We ran DFT (r2SCAN) on gallium at an interstitial site in Zr₂InN MAX phase and found that its single-atom gallium binding energy in the host is -1.78 eV, its relaxation volume of one Ga interstitial is 11.9 Å³ and its change in total magnetization of the cell upon insertion of one Ga atom is 0.00 Bohr magnetons. When gallium at an interstitial site in α-silicon nitride (P31c) is calculated with DFT (r2SCAN), the single-atom gallium binding energy in the host is -5.24 eV, the relaxation volume of one Ga interstitial is 7.5 Å³ and the change in total magnetization of the cell upon insertion of one Ga atom is 1 Bohr magnetons. When gallium at an interstitial site in fluorite-type cobalt disilicide is calculated with DFT (r2SCAN) (remark: with one Co atom pushed out of its site, with the framework broken), the single-atom gallium binding energy in the host is -1.77 eV. When interstitial Ga in Mo3Zn3N (Fd-3m) is calculated with DFT (r2SCAN) (remark: with one Zn atom pushed out of its site, with the framework broken), the single-atom gallium binding energy in the host is -4.09 eV.